1. Sr2Pt5Ge4 (space group Fmmm, orthorhombic): r²SCAN reflectance (450 nm) 43 %, reflectance (550 nm) 48 %, reflectance (633 nm) 53 %, reflectance (650 nm) 53 %
2. BaSrLa2Ir (space group P4/mmm, tetragonal): r²SCAN reflectance (450 nm) 50 %, reflectance (550 nm) 54 %, reflectance (633 nm) 53 %, reflectance (650 nm) 53 %
3. Mo4SnGeC2 (space group P-6m2): r²SCAN reflectance (450 nm) 47 %, reflectance (550 nm) 54 %, reflectance (633 nm) 62 %, reflectance (650 nm) 62 %
4. BaMg2IrIn (space group P4/mmm): r²SCAN reflectance (450 nm) 48 %, reflectance (550 nm) 44 %, reflectance (633 nm) 39 %, reflectance (650 nm) 39 %
5. NiRhPt2 (space group Cmmm, orthorhombic): r²SCAN reflectance (450 nm) 71 %, reflectance (550 nm) 75 %, reflectance (633 nm) 76 %, reflectance (650 nm) 77 %
6. Ni2FeGa (space group Fm-3m): r²SCAN reflectance (450 nm) 58 %, reflectance (550 nm) 56 %, reflectance (633 nm) 53 %, reflectance (650 nm) 52 %
7. BaAgGa2Al (space group I-4m2): r²SCAN reflectance (450 nm) 56 %, reflectance (550 nm) 57 %, reflectance (633 nm) 50 %, reflectance (650 nm) 49 %
8. HoRhGe (space group Pnma, orthorhombic): r²SCAN reflectance (450 nm) 43 %, reflectance (550 nm) 47 %, reflectance (633 nm) 42 %, reflectance (650 nm) 42 %
9. Pd6AuBi3 (space group C2/m, monoclinic): r²SCAN reflectance (450 nm) 56 %, reflectance (550 nm) 57 %, reflectance (633 nm) 59 %, reflectance (650 nm) 59 %
10. Fe2MnSi (space group P4/mmm, tetragonal): r²SCAN reflectance (450 nm) 57 %, reflectance (550 nm) 59 %, reflectance (633 nm) 61 %, reflectance (650 nm) 62 %
11. SrSn2Bi (space group P4/mmm, tetragonal): r²SCAN+rVV10 reflectance (450 nm) 76 %, reflectance (550 nm) 80 %, reflectance (633 nm) 80 %, reflectance (650 nm) 80 %
12. ZrZnGe (space group Pnma, orthorhombic): r²SCAN reflectance (450 nm) 48 %, reflectance (550 nm) 50 %, reflectance (633 nm) 54 %, reflectance (650 nm) 54 %
13. Ca2PdPt3Zn4 (space group P-4m2, tetragonal): r²SCAN reflectance (450 nm) 56 %, reflectance (550 nm) 65 %, reflectance (633 nm) 66 %, reflectance (650 nm) 66 %
14. SrRu4As12 (space group Im-3): r²SCAN reflectance (450 nm) 48 %, reflectance (550 nm) 47 %, reflectance (633 nm) 41 %, reflectance (650 nm) 40 %
15. Y6Sb5S (space group C2/m): r²SCAN+rVV10 reflectance (450 nm) 37 %, reflectance (550 nm) 38 %, reflectance (633 nm) 38 %, reflectance (650 nm) 38 %
16. LaPd6In6 (space group Immm, orthorhombic): r²SCAN reflectance (450 nm) 52 %, reflectance (550 nm) 60 %, reflectance (633 nm) 60 %, reflectance (650 nm) 59 %
17. EuAg4In8 (space group I4/mmm, tetragonal): r²SCAN reflectance (450 nm) 75 %, reflectance (550 nm) 75 %, reflectance (633 nm) 76 %, reflectance (650 nm) 77 %
18. La2IrGa3 (space group Cm, monoclinic): r²SCAN reflectance (450 nm) 51 %, reflectance (550 nm) 53 %, reflectance (633 nm) 53 %, reflectance (650 nm) 54 %
19. Mg2Pt2Ga3 (space group C2/m, monoclinic): r²SCAN reflectance (450 nm) 53 %, reflectance (550 nm) 56 %, reflectance (633 nm) 60 %, reflectance (650 nm) 60 %
20. Sr3ZnAl3 (space group C2/m, monoclinic): r²SCAN reflectance (450 nm) 50 %, reflectance (550 nm) 53 %, reflectance (633 nm) 53 %, reflectance (650 nm) 52 %
21. LaZnIn3 (space group I4mm, tetragonal): r²SCAN reflectance (450 nm) 64 %, reflectance (550 nm) 61 %, reflectance (633 nm) 62 %, reflectance (650 nm) 62 %
22. HfCu3Zn (space group P21/m): r²SCAN reflectance (450 nm) 49 %, reflectance (550 nm) 58 %, reflectance (633 nm) 64 %, reflectance (650 nm) 65 %
23. ScNiSn2 (space group Cmcm): r²SCAN reflectance (450 nm) 54 %, reflectance (550 nm) 52 %, reflectance (633 nm) 52 %, reflectance (650 nm) 53 %
24. Mg4Ir3Zn (space group I4/mmm, tetragonal): r²SCAN reflectance (450 nm) 54 %, reflectance (550 nm) 65 %, reflectance (633 nm) 68 %, reflectance (650 nm) 69 %
25. Y2ScAg3 (space group P4/mmm, tetragonal): r²SCAN reflectance (450 nm) 35 %, reflectance (550 nm) 38 %, reflectance (633 nm) 49 %, reflectance (650 nm) 52 %
26. RhSn2 (space group I4/mcm, tetragonal): r²SCAN reflectance (450 nm) 47 %, reflectance (550 nm) 56 %, reflectance (633 nm) 57 %, reflectance (650 nm) 57 %
27. Ag6CrSiO8 (space group I41/amd, tetragonal): r²SCAN reflectance (450 nm) 27 %, reflectance (550 nm) 24 %, reflectance (633 nm) 25 %, reflectance (650 nm) 25 %
28. Nb2CSe (space group P63/mmc, hexagonal): r²SCAN reflectance (450 nm) 37 %, reflectance (550 nm) 53 %, reflectance (633 nm) 59 %, reflectance (650 nm) 60 %
29. MoFeRuZn (space group F-43m, cubic): r²SCAN reflectance (450 nm) 61 %, reflectance (550 nm) 59 %, reflectance (633 nm) 57 %, reflectance (650 nm) 57 %
30. BiPt3O8 (space group P63mc): r²SCAN reflectance (450 nm) 24 %, reflectance (550 nm) 22 %, reflectance (633 nm) 18 %, reflectance (650 nm) 17 %
31. Ba2Pd4GaSb3 (space group P-4m2, tetragonal): r²SCAN reflectance (450 nm) 25 %, reflectance (550 nm) 53 %, reflectance (633 nm) 57 %, reflectance (650 nm) 59 %
32. Ta4AuC2P (space group P-6m2): r²SCAN reflectance (450 nm) 44 %, reflectance (550 nm) 53 %, reflectance (633 nm) 55 %, reflectance (650 nm) 55 %